DFT results

Formula  Symmetry  System  Method  Remark  IP [eV]  experiment
(101)-oriented BeAl₂SiN₄ surface  I4̄2m  terminated by half a plane of Be, with N beneath, from the bulk band edges  r2SCAN  -  6.47  -
(112̄0)-oriented 4H-AlN surface  P6₃mc  AlN-terminated, with AlN beneath, from the bulk band edges  r2SCAN  -  6.30  -
Pb3O(OH)2I2  C2/m  (100) surface, ending in I over Pb, from the bulk band edges  HSE06  -  6.53  -
(201̄)-oriented Ba₂UO₂(PO₄)₂ surface  C2/m  Ba-terminated, with O beneath, from the bulk band edges  HSE06  -  6.40  -
alpha-Cu2P2O7  C2/c  (001) surface, ending in Cu over 2 O, from the bulk band edges  HSE06  -  8.47  -
(011)-oriented Ti₃SnO₈ surface  Immm  terminated by 2 O, with 2 Ti beneath, from the bulk band edges  r2SCAN  -  7.80  -
Ba3Te4O11  P-1  (001) surface, ending in O (out of BaO3) over Te, BaO2 (out of BaO3) and O, from the bulk band edges  HSE06  -  5.72  -
BaZrF6  Cmme  (201) surface, ending in 4 F over 2 F, from the bulk band edges  r2SCAN  -  9.02  -
(0001)-oriented Ag₃VSe₃S surface  R3m  terminated by 3 Ag, with S beneath, from the bulk band edges  r²SCAN+rVV10  -  5.99  -
(101̄0)-oriented BaCu₂GeS₄ surface  P3₁21  S-terminated, with Cu, S and BaGe beneath, from the bulk band edges  r2SCAN  -  4.70  -
15R-ZnS  R3m  (01-12) surface, ending in half a plane of Zn over S, Zn and S, from the bulk band edges  HSE06  -  6.82  ZnS (phase not stated): ionisation energy = 7.5 eV (photothreshold)
C10H14CdN4O4  P-1  (021) surface, ending in N over H, from the bulk band edges  r²SCAN+rVV10  -  6.64  -
(001)-oriented β-FeSi₂ surface  -  terminated by 2 Si, with 2 Fe beneath, from the bulk band edges  r2SCAN  -  4.92  FeSi2 (β, Cmce): ionisation energy = 4.71 eV (n-type epitaxial film, photoelectron threshold)
CaReO4Cl·2H2O  Cmcm  (001) surface, ending in 2 H over 2 O, from the bulk band edges  r2SCAN  -  7.39  -
(101)-oriented alpha-ZnP₂ surface  -  terminated by Zn (out of ZnP), with P (out of ZnP) and P beneath, from the bulk band edges  r2SCAN  -  5.35  -
(101̄)-oriented Au₃F₈ surface  P2₁/c  F-terminated, with AuF₂ beneath, from the bulk band edges  r²SCAN+rVV10  -  7.56  -
CsBeAsO4  Pna21  (110) surface, ending in half a plane of O over 2 Cs, from the bulk band edges  r2SCAN  -  6.30  -
(100)-oriented alpha-ZnP₂O₆ surface  C2/c  terminated by half a plane of Zn, with O beneath, from the bulk band edges  r2SCAN  -  7.13  -
(100)-oriented CsBiNb₂O₇ surface  Pmc2₁  terminated by half a plane of Cs, with O beneath, from the bulk band edges  r2SCAN  -  4.18  -
(211)-oriented pyrochlore Er₂Mn₂O₇ surface  -  terminated by half a plane of ErMn, with 2 O beneath, from the bulk band edges  r²SCAN+U  4f levels left out  6.18  -
Ag2CdSnS4  I-42m  (103) surface, ending in Ag over S, from the bulk band edges  r²SCAN+rVV10  -  5.74  -
(001)-oriented Cd₂GeSiP₄ surface  I4̄  terminated by half a plane of CdGe, with 2 P beneath, from the bulk band edges  r2SCAN  -  4.81  -
Ba3Y2WO9  P-3m1  (01-11) surface, ending in O over Ba, from the bulk band edges  HSE06  -  4.98  -
(201̄)-oriented Sn₂O₃ surface  C2/m  Sn-terminated, with O beneath, from the bulk band edges  r²SCAN+rVV10  -  5.28  -